DFT results

Calculations on CuBi3O6 (space group P2/m, no. 10) with r2SCAN+D4 (remark: doubtful) yield a directionally averaged hole effective mass (harmonic mean) of 2.248 m0.

Calculations on a sheet of SiSe2 (space group P-4m2) (3 layers) with LDA+SOC yield a directionally averaged hole effective mass (harmonic mean) of 0.506 m0.

Calculations on Sb6TeO12 (space group R-3) with rev-vdW-DF2 yield a directionally averaged hole effective mass (harmonic mean) of 1.622 m0.

With DFT-PBEsol, we obtain for Ga2SiTe (space group I-42d, no. 122) a directionally averaged hole effective mass (harmonic mean) of 0.130 m0, a GH of 31.46 GPa, an E_VRH of 79.68 GPa, a C11 of 85.38 GPa, a C12 of 42.73 GPa and a C13 of 41.52 GPa.

With DFT-PBEsol, we obtain for LaBi2Sc3O9 (space group Cm, no. 8) a directionally averaged hole effective mass (harmonic mean) of 1.181 m0.

With optB86b-vdW, we obtain for K2HfH2F4 (space group Amm2) (remark: doubtful) a directionally averaged hole effective mass (harmonic mean) of 3.198 m0.

With DFT-PBEsol, we obtain for CsKMgSnS4 (space group I222) a directionally averaged hole effective mass (harmonic mean) of 0.747 m0, a GH of 12.76 GPa, an E_VRH of 32.65 GPa, a highest Gamma-point phonon wavenumber of the calculated cell of 358.9 cm-1, a ΔE_mix vs. I-42m Cs2MgSnS4 and I-42m K2MgSnS4 of 11.19 meV/atom and a Poisson's ratio (Voigt–Reuss–Hill average) of 0.279.

Calculations on Ga2PbBr6 (space group R3, no. 146) with r2SCAN+D3(BJ) yield a directionally averaged hole effective mass (harmonic mean) of 1.087 m0, a GH of 4.82 GPa, an E_VRH of 12.36 GPa, a C11 of 20.05 GPa, a C12 of 6.19 GPa and a C13 of 3.51 GPa.

With r2SCAN+D3(BJ), we obtain for a sheet of ReTe2 (space group P-1) (2 layers) a directionally averaged hole effective mass (harmonic mean) of 1.212 m0.

Calculations on Zn3STe2 (space group Imm2, no. 44) with BEEF-vdW (remark: doubtful) yield a directionally averaged hole effective mass (harmonic mean) of 0.226 m0.

With r2SCAN+rVV10, we obtain for PbGeTeO6 (space group P312) a directionally averaged hole effective mass (harmonic mean) of 0.649 m0.

Calculations on BeHgZn3Te5 (space group Imm2, no. 44) with DFT-r2SCAN yield a directionally averaged hole effective mass (harmonic mean) of 0.235 m0.